Within transition-state theory on HSE06-D3(BJ)//r²SCAN+rVV10 (no better than guessing on published processes), the initial uptake of MoOCl4 with no inhibitor on model native CuO_x surface (Cu2O(100), 5.6 bridge-bonded OH per nm²) relative to an amorphous SiO2 surface (4.1 OH per nm²) (under 10 Pa of precursor) (remark: r2SCAN+rVV10 missed its lab check on sticking probabilities; first steps on ideal surfaces, not a film's selectivity; one patch of a glass that a learned potential made; the slab has a lower form; this approach missed its lab check on selectivity; uptake on oxidised Cu may be too high) is found to have a decimal log of the ratio of uptake rates on oxidized Cu and on SiO2 at 250 °C of 1.1, a decimal log of the ratio of uptake rates on oxidized Cu and on SiO2 at 400 °C of 1.9 and a decimal log of the ratio of uptake rates on oxidized Cu and on SiO2 at 550 °C of 2.4.